{"formula": "hydroxylated m-HfO₂(1̄11) with terminal and bridging OH coverages of 2.3 and 2.3 nm⁻²", "case": "Mo atom (in C5MoO5; bonded to 5 C, and to O of the surface) of the adsorbed product of the step Mo(CO)6 → Mo(CO)5* + CO, surface coverage 0.76 nm⁻²", "xc": "r2SCAN+rVV10", "remark": "the product may have lower forms", "Mo-C bond length (min) [Å]": 1.97, "distance from Mo to its farthest bonded C neighbor [Å]": 2.08, "length of the Mo-O bond to the substrate [Å]": 2.35, "height h above the top non-H atom of the adsorbate-free slab [Å]": 1.5}
{"formula": "CoSi₂(111) (bare, Si-Co-Si termination)", "case": "Mo atom (bonded to 6 C, and to Si of the surface) of intact adsorbed Mo(CO)6, surface coverage 0.91 nm⁻²", "xc": "r2SCAN+rVV10", "remark": "at best metastable, as a reacted form is lower", "Mo-C bond length (min) [Å]": 2.00, "distance from Mo to its farthest bonded C neighbor [Å]": 2.22, "length of the Mo-Si bond to the substrate [Å]": 2.96, "height h above the top non-H atom of the adsorbate-free slab [Å]": 2.8}
{"formula": "bare RuAl(110)", "case": "Mo atom (in C5MoO5; bonded to 5 C and O, and to 2 Al of the surface) of reacted Mo(CO)6 (split into C5MoO5 (on Al and Ru) and CO (on Al and Ru)), coverage 1.00 per nm²", "xc": "r2SCAN+rVV10", "remark": "other products may be lower", "Mo-C bond length (min) [Å]": 2.00, "distance from Mo to its farthest bonded C neighbor [Å]": 2.54, "molybdenum–oxygen bond length [Å]": 2.33, "min. Mo-Al bond length (to surface) [Å]": 2.75, "longest Mo–Al bond length to the surface [Å]": 2.80, "height h above the top non-H atom of the adsorbate-free slab [Å]": 2.2}
{"formula": "bare amorphous InGaZnO4", "case": "Mo atom (bonded to 6 C) of intact adsorbed Mo(CO)6, coverage 0.86 per nm²", "xc": "r2SCAN+rVV10", "remark": "one small patch, and a learned potential made the glass", "Mo-C bond length (min) [Å]": 2.01, "distance from Mo to its farthest bonded C neighbor [Å]": 2.08, "height h above the top non-H atom of the adsorbate-free slab [Å]": 1.6}